DFT results

monoclinic Ga$_{2}$O$_{3}$, (Zn$_\text{Ga}$ + In$_\text{Ga}$) complex, charge 0, spin 1/2, on the Ga site with 4 O at a mean 1.84 Å and the Ga site with 6 O at a mean 2.00 Å, about Cs symmetry, nucleus: In with 6 O at 2.07 to 2.20 Å, part of the defect, 3.7 Å from the atom with the most spin | r2SCAN on HSE06 geometries (remark: the isotropic part lacks core polarization) | ¹¹⁵In isotropic hyperfine constant -14.1 MHz | ¹¹⁵In anisotropic HF coupling A$_{aniso}$ (A∥ = A$_{iso}$ + 2A_aniso) -0.52 MHz
α-cristobalite SiO2(101) with 4.9 single silanols per nm², band of the C-C stretch of CH3 bonded to C (mixed with the C-C stretch of CH bonded to two C and Ru; the higher in wavenumber of 2 such; one mode per cell) at the reacting site after the step O-H* + Ru(EtCp)(dmpd) → O-Ru(dmpd)* + EtCpH (dmpd = 2,4-dimethylpentadienyl), 1.6 nm² cell | DFT-PBEsol (remark: not checked against measurements; the product may have lower forms; rough, from few k-points) | IR band intensity per simulation cell (sum over both field directions parallel to the surface) 0.1 km/mol